First-principles data

Crystal & Case & Method & Remark & Result \\
\hline
CH$_{3}$C(N)CHO adsorbed on the Cu(111) surface & - & optB88-vdW//rev-vdW-DF2 & the same calculation in rev-vdW-DF2 missed its lab check & ΔE$_{f}$ [CH$_{4}$(g)/NH$_{3}$(g)/H$_{2}$O(g)/H$_{2}$(g) reference] 4.00 eV \\
the gas-phase dissociative electron attachment e⁻ + TiO(OH)2 → TiO(OH) + OH⁻ & - & ωB97M-V//ωB97X-D3(BJ) & not checked against measurements & thermochemical onset at 0 K 3.45 eV \\
am-In$_{2}$O$_{3}$ & In atom (bonded to 5 O; 2.70 Å from the defect) at an O vacancy holding two H (charge +2; as one H on metal and a hydroxyl; the missing O was bonded to 4 In; nearest metals In at 2.1 Å, In at 2.5 Å, In at 2.8 Å, In at 2.9 Å and In at 3.5 Å) & HSE06 on r²SCAN geometries & such values missed their lab check, which had only other elements; a learned potential made the glass & C_Q(¹¹⁵In) -247 MHz \\
aqueous conversion of [Ba(H3SiO4)(H2O)7]⁺ (dodecahedral, singlet, ligand bound by 1 OH, protonated at O ×2 and coordinated O) to [Ba(H3SiO4)(H2O)6]⁺ (pentagonal bipyramidal, singlet, ligand bound by 1 O, protonated at O ×3) & balanced by liquid water; ligand, in any protonation state: silicate & PBE0-D3(BJ)/SMD//B3LYP-D4 with no outer waters & not checked against measurements & standard ΔG at 25 °C 4.4 kJ mol⁻¹ \\
interstitial H near the a-Al$_{2}$O$_{3}$/a-InGaZnO$_{4}$ interface & 5.2 Å inside a-Al$_{2}$O$_{3}$ from interface 2, coordinated by 1 O (q = +1) or 3 Al (q = -1) & HISS & one site in one model; one charge is only metastable; its depth differs with its charge; the same calculation in HSE06 missed its lab check & thermodynamic transition level ε(+1/-1) relative to the valence band maximum of amorphous InGaZnO$_{4}$ 4.51 eV \\
a shorted capacitor of tetragonal (P4mm) PbTiO3 (001) between V(001) electrodes & 16 cation planes thick, ending in TiO2 below and PbO above, bcc V strained to fit the film, abrupt single-domain model, polarized toward the top interface, planes counted from the interface that the polarization points away from & r²SCAN+rVV10 & not checked against measurements; the electrode is strained by up to 7.9% & out-of-plane polar offset Δz(cation–anion) at cation plane 13 0.36 angstrom; out-of-plane polar offset Δz(cation–anion) at cation plane 14 0.46 angstrom; out-of-plane polar offset Δz(cation–anion) at cation plane 15 0.41 angstrom; out-of-plane polar offset Δz(cation–anion) at cation plane 16 0.09 angstrom \\
AlN(10-10), with one NH2 on each top Al and one H on each top N, after replacing 4.3 NH2 per nm² by F & periodic surface cell, 0.93 nm² in area & r²SCAN+rVV10 & - & number of cleaved back bonds in the supercell 0.0 \\
aqueous Ge–H oxidation of GeF$_{3}$-H with H$_{2}$O$_{2}$ as the oxidant & microsolvated by 3 additional H2O, c(etchant) = 1 mol/L, oxidation in multiple steps & ωB97M-V/C-PCM//B3LYP-D4 & this method missed its lab check; in ωB97M-V/SMD it lies below a neighboring minimum, so is no barrier from that side & ΔG‡(TS2, H transfer) measured from the separated reactants at 25 °C 34.2 kJ mol⁻¹ \\